DFT results

r2SCAN gives a Zn atom (bonded to 4 O; to 5 O without the defect; 2.35 Å from the defect) at an O vacancy with one H 2.6 Å away (charge +1; as H on metal; the missing O was bonded to 1 In and 3 Zn; the metals nearest to the vacant site are Zn at 2.4 Å, Zn at 2.6 Å, Zn at 2.7 Å, In at 2.9 Å and Zn at 3.1 Å) in amorphous indium zinc oxide with an atomic In:Zn ratio of 1:5 (remark: such values missed their lab check; a learned potential made the glass; includes a lasting rearrangement of the glass; the sign means little, as η is near 1) a QCC C_Q for Zn-67 of 18.6 MHz and an EFG tensor asymmetry of 0.96.
r2SCAN gives a Zn atom (bonded to 4 O; 3.92 Å from the defect) at an O vacancy holding two H (charge +2; as one H on metal and a hydroxyl; the missing O was bonded to 2 Ga and 1 Zn; nearest metals Ga at 1.8 Å, Ga at 1.9 Å, Zn at 2.6 Å, Zn at 3.2 Å and Ga at 3.4 Å) in amorphous indium gallium zinc oxide with an atomic ratio of In:Ga:Zn = 1:3:6 (remark: such values missed their lab check; a learned potential made the glass; the sign means little, as η is near 1) a QCC C_Q for Zn-67 of 11.8 MHz and an EFG tensor asymmetry of 0.93.
LAK on r2SCAN geometries predicts that a Zn atom (bonded to 3 O; to 4 O without the defect; 1.51 Å from the defect) at an O vacancy (charge 0; the missing O was bonded to 4 Zn; nearest metals Zn at 1.5 Å, Zn at 1.5 Å, Zn at 1.9 Å, Zn at 2.4 Å and Zn at 3.4 Å) in amorphous gallium zinc oxide with an atomic Ga:Zn ratio of 1:5 (remark: such values missed their lab check; a learned potential made the glass) has a QCC C_Q for Zn-67 of 12.2 MHz.
LAK on r2SCAN geometries predicts that a Zn atom (bonded to 4 O at 1.94 to 2.01 Å) (the higher in coupling of 2 such) in amorphous gallium zinc oxide with an atomic Ga:Zn ratio of 1:1 (undefected host, quenched structure no. 8) (remark: such values missed their lab check; a learned potential made the glass) has a QCC C_Q for Zn-67 of -8.4 MHz.
LAK on r2SCAN geometries gives a Zn atom (bonded to 4 O; 3.96 Å from the defect) at interstitial H (charge -1; as a hydroxyl; nearest metals Ga at 2.5 Å, Zn at 2.6 Å, Zn at 2.7 Å, Zn at 2.8 Å and Ga at 2.8 Å) in amorphous gallium zinc oxide with an atomic Ga:Zn ratio of 1:2 (remark: such values missed their lab check; a learned potential made the glass; metals trap two of the electrons, and in HSE06 such forms are almost never as stable as charge +1) a QCC C_Q for Zn-67 of 12.2 MHz.
LAK on r2SCAN geometries predicts that a Zn atom (bonded to 4 O at 1.91 to 2.01 Å) in amorphous indium zinc oxide with an atomic In:Zn ratio of 1:3 (undefected host, quenched structure no. 6) (remark: such values missed their lab check; a learned potential made the glass) has a QCC C_Q for Zn-67 of -19.2 MHz.
HSE06 on r2SCAN geometries gives a Zn atom (bonded to 4 O; 3.89 Å from the defect) at an O vacancy holding one H (charge -1; as H on metal; the missing O was bonded to 4 Zn; nearest metals Zn at 1.7 Å, Zn at 1.8 Å, Zn at 2.3 Å, Zn at 3.2 Å and Zn at 3.4 Å) in amorphous indium zinc oxide with an atomic In:Zn ratio of 1:2 (remark: such values missed their lab check; a learned potential made the glass; it may ionize in a larger cell; metals trap two of the electrons, and in HSE06 such forms are almost never as stable as charge +1; includes a lasting rearrangement of the glass) a QCC C_Q for Zn-67 of 10.7 MHz.